Computed values

| Compound | Symmetry | Theory | Ni quadrupolar coupling magnitude [MHz] | Highest-frequency Ni NQR line [MHz] | EFG Vzz (Cu) [×10²¹ V/m²] | Electric field gradient asymmetry η at the copper nucleus | Cu quadrupolar coupling magnitude [MHz] | Highest-frequency Cu NQR line [MHz] |
|---|---|---|---|---|---|---|---|---|
| tetragonal ScNiCuSi2 | No. 119 | DFT-r2SCAN | 0.629 | 0.314 | 0.84 | 0.00 | 4.47 | 2.24 |